Within r²SCAN+rVV10, RbLuGeSe₃ (P2₁/m) is found to have a mean net atomic charge of Rb from Bader analysis of 0.81 e, a mean net atomic charge of Lu from Bader analysis of 1.91 e, a mean net atomic charge of Ge from Bader analysis of 0.57 e and a mean net atomic charge of Se from Bader analysis of -1.10 e.